Computed values

r2SCAN+D3(BJ) predicts that Mg2AlIn3Se8 in R-3m (remark: doubtful: it includes the strain energy of another functional's geometry) has a MgAl2Se4–MgIn2Se4 mixing energy (Fd-3m endmembers as reference) of 10.72 meV/atom.